Simulation summary

Ag2InAlSe2S2 (space group C2) by r²SCAN → r2SCAN-BTE phonon thermal conductivity at room temperature, maximised over all directions 0.63 W/(m K)